First-principles data

tetragonal Mg2 Sc1 Si2 in P4/mmm, no. 123 by r2SCAN → density ρ 2.62 g/cm^3, E_compound − E_competing phases 224 meV atom⁻¹, atomization energy per atom 3.60 eV/atom, DOS at EF 0.34 per eV per atom
beta-LiUO2(AsO4) in P-1, no. 2 by r2SCAN → ΔHf -2.41 eV/atom
bixbyite Ti2O3 in Ia-3 by r2SCAN+U → ΔHf -3.15 eV/atom; vs experimental value: Ti2O3 (R-3c): formation enthalpy = -3.1504 eV/atom (298 K)
tetragonal B1 Fe3 Si4 (103) in I4/mcm, no. 140 by r2SCAN → surface energy 1.06 J/m^2
monoclinic B3 Co1 Fe3 in C2/m, no. 12 by r2SCAN → density ρ 7.25 g/cm^3, E_compound − E_competing phases 14 meV atom⁻¹, atomization energy per atom 5.58 eV/atom, DOS at EF 0.48 per eV per atom
tetragonal Mg1 Te3 Zr1 in I41/amd, no. 141 by r2SCAN+rVV10 → density ρ 5.18 g/cm^3, E_compound − E_competing phases 80 meV atom⁻¹, atomization energy per atom 4.03 eV/atom
orthorhombic Al8 Co2 Mn1 in Cmmm, no. 65 by r2SCAN → ΔHf -0.17 eV/atom
orthorhombic Ag1 Al1 S4 Zr1 in Imma, no. 74 by r2SCAN → volume 20.7 Å³ per atom
rhombohedral Cu3 O12 Sc1 Tc3 Y1 in R-3, no. 148 by r2SCAN+U+rVV10 → volume 10.7 Å³ per atom
orthorhombic Ge1 Mn2 Na2 O5 (100) in Pnma, no. 62 by r2SCAN → E_vac − E_VBM 3.88 eV
triclinic Bi1 Mn3 O6 (010) in P-1, no. 2 by r2SCAN → surface energy 0.65 J/m^2
rhombohedral Ga1 Mn3 Y2 in R-3m, no. 166 by r2SCAN → ΔHf -0.27 eV/atom